First-principles data

Calculations on a Bi substitutional on Ge (site 4 of 4) in ordered Sn₀.₅Ge₀.₅ (Cm) (1/16 substitution) with optB88-vdW yield a DOS near E_F (about ±0.4 eV) of 0.235 states/eV per atom.

Calculations on BeZnTe2 (I-42d) with PET-OMAD-S+D3(BJ) (machine-learned potential) (remark: without LO-TO splitting) yield an ω_max(Γ) of 510 cm⁻¹.

Calculations on a N substitutional on O in B1 zinc(II) oxide (doped with 25% nitrogen) with DFT-r2SCAN (remark: doubtful: the moment doesn't fit the electron count, so bands are partly filled on this k-mesh) yield a total spin magnetic moment of the cell of 0.731 μ_B and a largest atomic spin magnetic moment of 0.297 μ_B.

Calculations on YAgTe2 (P-421m) with BEEF-vdW yield an elastic tensor component C44 of 23.55 GPa, a Poisson's ratio from the Hill-averaged bulk and shear moduli of 0.287, a longitudinal wave velocity of the polycrystalline aggregate of 3.269 km s⁻¹, a transverse sound velocity v_t of the polycrystalline aggregate of 1.788 km s⁻¹ and a θ_D from elastic constants of 189.8 K.

Calculations on a Lu substitutional on Ti in tetragonal perovskite PTO (1/8 substitution) with DFT-r2SCAN yield a unit-cell edge length a of 3.859 Å and a ⟨d⟩ from the doped site to its 5 NNs of 2.136 Å.

Calculations on WMo2STe3Se2 (Cm) with r²SCAN+rVV10 yield a formation energy per atom of -0.50 eV atom⁻¹.

With PBEsol+DMFT, we obtain for a film, in (010) orientation, of FeReP (approximately 8 Å thick, with Cr on the outermost Fe sites) a largest lasting magnetic moment of any d shell in the paramagnetic regime of 3.192 μ_B and a largest instantaneous d-shell magnetic moment of 3.497 μ_B.

With optB88-vdW, we obtain for N substituting for O (site 2 of 2) in LuH2O2Cl (Pnma) (12.5% N) a total spin magnetic moment of the cell of 1.003 μ_B and a largest atomic spin magnetic moment of 0.479 μ_B.

Calculations on Co₁₁Si₅ (Pm-3m) with PBEsol+DMFT yield a calculated bandgap of 0.00 eV.

Calculations on CaWF6 (Fm-3m) with DFT-PBEsol yield a volume of 18.4 Å³ per atom.

With DFT-PBEsol, we obtain for NbTaGe(001) (Pnma) (d_slab = 4.2 Å) a DOS near E_F (about ±0.2 eV) of 0.621 states/eV per atom.

With DFT-PBEsol, we obtain for Ir₉ZrHf₂ (P4/mmm) a compression modulus of 304 GPa.